Simulation summary

Q: What does PET-MAD-S 1.6 (machine-learned potential) give for the (001) face of Ru₂Rh (C2/c, no. 15) (t_film = 8.5 Å)?
A: The surface energy is 2.66 J/m2.

Task: estimate the r2SCAN result for a N atom occupying a C lattice site (N_C) in V₂AlC MAX phase (P6₃/mmc, no. 194) (site fraction 1/8).
Answer: substitution energy -1.22 eV

Task: estimate the r2SCAN+rVV10 result for the neutral Al self-interstitial (Alᵢ) in dhcp Al (48-site supercell) (remark: doubtful).
Answer: density of states within about 0.4 eV of the Fermi level 0.412 states/eV per atom

Q: What does PBEsol+D3(BJ) give for an isolated sheet of ordered In₀.₇₅Ga₀.₂₅Te (Pm, no. 6) (2L) (remark: doubtful)?
A: The electron affinity is 4.27 eV.

Q: What does PBEsol give for a (001)-oriented film of Pd (about 10 Å thick, with iridium in place of the outermost palladium)?
A: The density of states within about 0.2 eV of the Fermi level is 1.650 states/eV per atom.

Task: estimate the PET-MAD-S 1.6 (machine-learned potential) result for NaLiSi4N6 (Cm).
Answer: bulk modulus 174 GPa

Task: estimate the PBE result for a (001)-oriented film of LaTe (about 10 Å thick, with cerium in place of the outermost lanthanum).
Answer: calculated band gap 0.00 eV

Task: estimate the PBE+D3(BJ) result for a Ga atom occupying a Si lattice site (Ga_Si) in sinoite (Si₂N₂O) (site fraction 1/12) (remark: doubtful: the moment doesn't fit the electron count, so bands are partly filled on this k-mesh).
Answer: net spin moment of the cell 0.873 μB and largest spin moment on one atom 0.186 μB

Task: estimate the PET-MAD-S 1.6 (machine-learned potential) result for YScInN₃ (Imm2, no. 44).
Answer: bulk modulus 182 GPa

Task: estimate the PBEsol result for ordered Sn₀.₂₅Si₀.₇₅ (P3m1, no. 156).
Answer: lattice constant a 4.015 Å, lattice constant c 6.671 Å, density 3.618 g/cm³, mean distance to the nearest neighbour 2.418 Å and shortest distance between two atoms other than H 2.361 Å

Task: estimate the WC result for an isolated sheet of AlNbAs₂Br₂ (Pm, no. 6) (1-layer slab) (remark: doubtful).
Answer: ionization potential 5.40 eV

Task: estimate the PBE+D3(BJ) result for the (100) face of LaCuAl₃ (I4mm, no. 107) (t_film = 6.5 Å).
Answer: work function 3.76 eV

Task: estimate the PBE result for a neutral vacant Na site (Va_Na) (site 2 of 2) in Na₃ZrF₈ (Cmcm, no. 63) (24-site supercell).
Answer: calculated widest gap near the Fermi level 3.381 eV and calculated gap between filled and empty levels 0.000 eV

Task: estimate the r2SCAN result for a neutral vacant Al site (Va_Al) (site 2 of 7) in Al₇AsSb₆ (R3m, no. 160) (42-site supercell) (remark: doubtful: the moment doesn't fit the electron count, so bands are partly filled on this k-mesh).
Answer: net spin moment of the cell 1.222 μB and largest spin moment on one atom 0.268 μB

Q: What does PBE+D3 give for the (11-20) surface of Hg2SeTe (R3m) (9.0 Å film)?
A: The electron affinity is 4.07 eV.

Q: What does r2SCAN give for a neutral Ge-on-Hf antisite in Hf2ZrGeO8 (P2/m) (24-atom cell)?
A: The mean outward shift of the defect site's first shell of neighbours is -0.119 Å and the largest shift of a host atom is 0.135 Å.

Task: estimate the HSE06@PBE result for the (110) face of orthorhombic tridymite (SiO₂) (C222₁, no. 20) (t_film = 4.3 Å).
Answer: ionization potential 9.75 eV
When SiO2 (amorphous) is measured, the ionisation energy is 9.4 eV.

Task: estimate the PBE+D3(BJ) result for an isolated sheet of HfTiN₂Cl₂ (P2₁/m, no. 11) (1-layer slab).
Answer: ionization potential 6.33 eV

Q: What does PBEsol give for the (112̄0) face of InAlPAs (R3m, no. 160) (t_film = 8.2 Å)?
A: The ionization potential is 5.38 eV.

Q: What does PBE+U give for a neutral Ti interstitial in TiSiO4 (I-4m2) (under -1.5% of biaxial strain in the (001) plane (on the ordered crystal's own axes), 24-atom cell)?
A: The net spin moment of the cell is 2 μB and the largest spin moment on one atom is 2.110 μB.

Q: What does PBEsol give for ordered InP₀.₇₅As₀.₂₅ (Amm2, no. 38)?
A: The formation energy is -0.21 eV/atom.

Q: What does PBE give for a N atom occupying an O lattice site (N_O) (next to 1 Cd and 3 Mg) in MgCdZnO₃ (P1, no. 1) (site fraction 1/12) (remark: doubtful: it includes the strain energy of another functional's geometry)?
A: The substitution energy is 5.10 eV.

Task: estimate the MACE-MPA-0+D3(BJ) (machine-learned potential) result for the (101) surface of HfSnO4 (I41/amd) (9.7 Å film).
Answer: surface energy 1.10 J/m2

Q: What does r2SCAN give for the (110) face of W₃Mo₄ (C2/m, no. 12) (t_film = 4.3 Å)?
A: The work function is 4.43 eV.

Q: What does HSE06@PBE give for an isolated sheet of CdI2-type MgI₂ (3L)?
A: The calculated smallest direct gap is 4.856 eV.

Task: estimate the revTPSS result for SnSi₄CGe₄ (Cm, no. 8).
Answer: density of states within about 0.4 eV of the Fermi level 0.109 states/eV per atom

Task: estimate the r2SCAN+rVV10 result for a neutral vacant Mo site (Va_Mo) in ZrMoSe₂Te₂ (Pm, no. 6) (24-site supercell).
Answer: density of states within about 0.4 eV of the Fermi level 0.579 states/eV per atom

Task: estimate the PET-OMat-S+D3(BJ) (machine-learned potential) result for a sheet of ZrSn3Se8 (P-3m1) (1 layer).
Answer: cleavage energy 0.36 J/m2

Task: estimate the PBEsol result for neutral H at an interstitial site (Hᵢ) in GeSi₂N₄ (Cc, no. 9) (28-atom simulation cell, with respect to the elemental phases).
Answer: formation energy 2.32 eV

Task: estimate the RPBE result for the (11-20) surface of TaNbC2 (P-6m2) (6.1 Å film).
Answer: work function 3.29 eV

Task: estimate the PBEsol result for Au substituting for Ir (site 1 of 2) in Ir3Co5 (Fmm2) (under -3.6% of biaxial strain in the (100) plane ({11-20} on the underlying hexagonal axes), 16.7% Au).
Answer: lattice constant a 5.450 Å, lattice constant b 7.999 Å, lattice constant c 8.534 Å, mean distance from the doped site to its 12 nearest neighbours 2.582 Å and change in volume per atom 1.584 %

Q: What does PBEsol give for neutral O at an interstitial site (Oᵢ) in InGa₂As₃ (Pm, no. 6) (24-atom simulation cell, with respect to the elemental phases)?
A: The formation energy is -1.07 eV.